* OH-terminated m-HfO2(-111) (terminal OH: 2.3 nm⁻², bridging OH: 2.3 nm⁻²), Cl atom (bonded to Si, and to Hf of the surface; Cl-Si 2.30 Å, Cl-surface Hf 2.69 Å) of intact adsorbed SiMeCl3, areal coverage of 0.76 per square nanometer: r²SCAN on r²SCAN+rVV10 geometries (remark: at best metastable, as a reacted form is lower) ground-state partial charge on Cl from Bader analysis -0.73 e, final-state Bader charge of Cl, including the core-hole charge -0.01 e, adsorbate Bader electron gain in the core-hole state (overstates charge transfer) 0.16
* SiO2(101) (α-cristobalite, single SiOH: 4.9 nm⁻²), Cl atom (in Cl2Sb; bonded to Sb; one of 2 alike) of the adsorbed product of the step O-H* + SbCl3 → O-SbCl2* + HCl, areal coverage of 0.61 per square nanometer: r²SCAN on r²SCAN+rVV10 geometries (remark: the product may have lower forms; less sure, as electrons probably drifted into a level that the hole pulls down) final-state Bader charge of Cl, including the core-hole charge 0.10 e, adsorbate Bader electron gain in the core-hole state (overstates charge transfer) 0.15
* OH/H-terminated Si0.5Ge0.5(100) (OH on Si and H on Ge of each dimer, alternating sides along the row), Cl atom (bonded to Al; one of 3 alike) of intact adsorbed AlCl3, areal coverage of 0.82 per square nanometer: r²SCAN on r²SCAN+rVV10 geometries (remark: one random arrangement of the alloy) ground-state partial charge on Cl from Bader analysis -0.81 e, final-state Bader charge of Cl, including the core-hole charge 0.01 e, adsorbate Bader electron gain in the core-hole state (overstates charge transfer) 0.10, range of initial-state Cl 2p3/2 core-level shifts among like atoms (max − min) 0.34 eV
* hydroxylated (0001) surface of hexagonal La2O3 with 10.0 OH groups per nm², Cl atom (in Cl4Ta; bonded to Ta; one of 4 alike) of the adsorbed product of the step O-H* + TaCl5 → O-TaCl4* + HCl, areal coverage of 0.83 per square nanometer: r²SCAN on r²SCAN+rVV10 geometries (remark: one of several forms of this termination; the surface is metastable, as it has a lower form; the product may have lower forms) ground-state partial charge on Cl from Bader analysis -0.59 e, range of initial-state Cl 2p3/2 core-level shifts among like atoms (max − min) 0.05 eV
* bare Cu(111) slab, Cl atom (in BCl2; bonded to B) of the adsorbed product of the step BCl3 → BCl2* + Cl*, areal coverage of 1.14 per square nanometer: r²SCAN on r²SCAN+rVV10 geometries (remark: the product may have lower forms) ground-state partial charge on Cl from Bader analysis -0.66 e, final-state Bader charge of Cl, including the core-hole charge -0.07 e, adsorbate Bader electron gain in the core-hole state (overstates charge transfer) 0.68